Simulation summary

hexagonal LaPdSb [P6$_3$/mmc] by r²SCAN+rVV10 → color coordinate L* 72, CIELAB red-green coordinate a* 7, CIELAB b* 5, CIELAB chroma C* 8
tetragonal Ba$_2$In$_4$Ga$_3$Ge [P-4m2] by r2SCAN → color coordinate L* 81, CIELAB red-green coordinate a* 1, CIELAB b* -2, CIELAB chroma C* 3
SrMg6Sn2 [P4/mmm] by r2SCAN → color coordinate L* 87, CIELAB red-green coordinate a* -1, CIELAB b* 2, CIELAB chroma C* 3
rhombohedral PtRhO$_2$ [R-3m] by r2SCAN → color coordinate L* 70, CIELAB red-green coordinate a* 0.00, CIELAB b* 4, CIELAB chroma C* 4